Computed values

[LDA] MgV4AlC2 (P-6m2, no. 187), Al_V[0] center (site 1 of 2), supercell of 32 atoms: near-Fermi-level density of states (DOS, window half-width ≈ 0.4 eV) = 0.615 states/eV per atom
[RPA@r²SCAN] Si4SeS3 (P1, no. 1): enthalpy of formation = -0.52 eV/atom
[PBEsol] LaAu3In4 (P4/mmm), neutral In vacancy, 32-atom cell: near-Fermi-level density of states (DOS, window half-width ≈ 0.4 eV) = 0.464 states/eV per atom
[PET-OMat-S (machine-learned potential)] Ta4MnNb5Ni2 (C2/m, no. 12): modulus of rigidity (Hill average) = 60.54 GPa, E_VRH = 163.8 GPa, largest normal-mode wavenumber at the simulation cell's Brillouin-zone center = 355.0 cm^-1, mixing enthalpy with respect to R-3m Ta2Nb3Ni and R-3m Ta2Mn3Ni = 12.26 meV/atom, Poisson's ratio (Voigt–Reuss–Hill average) = 0.352, polycrystalline longitudinal sound velocity = 4.861 km/s
[r²SCAN] CaY3Bi4 (P2/c, no. 13), (010) slab, 8.8 Å thick film: mean nearest-neighbour distance = 3.106 Å, z_max − z_min of the slab's atomic positions = 7.232 Å, shortest nearest-neighbor distance = 3.016 Å
[optB88-vdW] TaNb2C3 (P4/nmm), (100) surface, 7.9 Å film (remark: doubtful): near-Fermi-level density of states (DOS, window half-width ≈ 0.2 eV) = 0.454 states/eV per atom
[r²SCAN+D3(BJ)] ZrSnPtSe6 (P3m1, no. 156), Ga_Pt center, substituted fraction x = 1/4: cell parameter a = 3.779 Å, length of lattice vector c = 17.54 Å, mean dopant-site bond length (CN = 6) = 2.597 Å, volume change per atom = -0.857 %
[N12-SX] L12 TaRh3 (Pm-3m, no. 221), (111) slab, 17.8 Å thick film: calculated Eg = 0.00 eV
[TASK] EuMoO4 (C2/c): maximum local spin moment = 6.364 μ_B
[PBEsol] anatase HfO2 (I41/amd), (110) surface, 7.0 Å film: surface energy per unit area = 1.90 J/m²
[HSE06] Hg2Zn3S5 (Cm, no. 8): calculated largest energy gap near the Fermi level = 1.768 eV, calculated HOMO-LUMO gap = 1.768 eV
[HSE06] D019 Fe3Ge (P63/mmc), Ni substituting for Fe, 16.7% Ni: near-Fermi-level density of states (DOS, window half-width ≈ 0.4 eV) = 0.303 states/eV per atom, electron spin polarization in an energy window around EF = -16.44 %, net μ_spin per cell = 15 μ_B, maximum local spin moment = 3.107 μ_B